* fluorinated monoclinic HfO2(-111), with 18.3 F per nm², etch step *HfF4 + HF(g) → *HfF4-F + H (on 1 O) (HF splitting its H-F bond), at a site where one Hf atom starts bonded to O at 1.96, O at 1.98, O at 2.22, F at 2.01, F at 2.05, F at 2.14, F at 2.34 Å, 1.31 nm² cell: ωB97M-V//r2SCAN+rVV10 (remark: not checked against measurements; the surface is metastable, as it has a lower form) adsorption energy of the unreacted molecule (negative = exothermic) -0.73 eV, energy of the product relative to the separated reactants 0.58 eV
* 6-cation-layer free-standing (2̄01) slab of C2/m θ-Al₂O₃, 11.8 × 2.9 × 5.6 Å cell setting, 2×1 lateral supercell, uptake of 4 H₂O per 41 Å² of each surface: r2SCAN on r2SCAN+rVV10 geometries (remark: not checked against measurements; some molecules are loosely bound and turn easily; sensitive to the arrangement of H) absolute vacuum-level difference between the two surfaces 0.00 eV